compound & theory & result \\
\hline
film of Ni2Si(001) on Ru(0001), fit 2 & r²SCAN+rVV10 & work of separation W_sep 4.52 J m-2; closest atomic contact across the interface 2.34 Å; contact potential difference (CPD) -0.0355 eV \\
CaS(100)/AgLaOS(001) heterostructure, fit 2 & r²SCAN+rVV10 with HSE06 band edges & valence band offset (CaS relative to AgLaOS) -1.00 eV; conduction band offset (CaS relative to AgLaOS) 0.00228 eV \\
film of CuS2(110) on TaN(10-10) [P-62m], fit 2 & r²SCAN+rVV10 & work of separation W_sep 3.31 J m-2; closest atomic contact across the interface 2.37 Å \\
TlI(111)/Ge(111) heterostructure, fit 4 & r²SCAN+rVV10 with HSE06 band edges & valence band offset (TlI relative to Ge) -1.43 eV; conduction band offset (TlI relative to Ge) 0.147 eV \\